Cr2B9P13 (space group P3m1) / DFT (r2SCAN) / mass density: 3.39 g/cm^3 / energy above the convex hull of competing phases: 45 meV per atom / cohesive energy: 4.87 eV/atom